Simulation summary

Calculations on a Si vacancy near the interface of nitrided SiO2 on the polar faces of 4H-SiC (3.2 Å into the 4H-SiC from interface 1, the Si face, (0001), of 4H-SiC against nitrided SiO2, at a site bonded to 4 C) with DFT (r2SCAN) (remark: one site in one model; the defect moves or rebonds away from this site; its rebonding leaves an atom further out short of a bond; the same calculation in HSE06 missed its lab check) yield a thermodynamic transition level ε(+2/+1) relative to the 4H-SiC valence band maximum of 0.64 eV.